- Zr$_{4}$AlGe$_{7}$ (C2), neutral aluminum vacancy, 48-atom supercell, referenced to the pure elements: hybrid DFT (HSE06) (remark: doubtful: it includes the strain energy of another functional's geometry) formation energy E$_{f}$ 2.05 eV
- ZnAlPS (R3m): HISS average electron effective mass 0.35 mₑ